With SCAN, we obtain for P2 Sr1 Zn2 (space group I4/mmm) an atomic volume of 19.9 A^3/atom.

With BEEF-vdW, we obtain for 1T-NbSe<sub>2</sub> (sheared by +3.6% between the [11-20] and [0001] axes) a frequency of the lowest Γ-point optical mode (negative values denote imaginary frequencies) of 140.7 cm-1.

With PET-OMat-S (machine-learned potential), we obtain for Ce3 Li1 Na2 S6 (space group C2/m) an arithmetic mean of the Voigt and Reuss shear moduli of 22.89 GPa, a Hill-averaged Young's modulus of 56.61 GPa, a maximum zone-centre phonon frequency ω<sub>max</sub> of the modelled cell of 245.6 cm-1, a mixing enthalpy with respect to R-3m NaCeS<sub>2</sub> and R-3m LiCeS<sub>2</sub> of 7.498 meV per atom, a ν (Hill average) of 0.237 and a longitudinal sound speed in the polycrystalline material of 4.172 km s⁻¹.

With PBEsol, we obtain for Cs2 Hf2 Hg3 S8 (space group P-1) (remark: without LO-TO splitting) a maximum zone-center phonon frequency (no LO-TO splitting) of 374 cm-1.